Computed values

crystal  space group  functional  remark  mean electron effective mass [electron masses]
Cs2BaPbCl6  No. 123  DFT-PBE  -  0.39
WSSe  No. 187  PBE+D3(BJ)  doubtful  0.44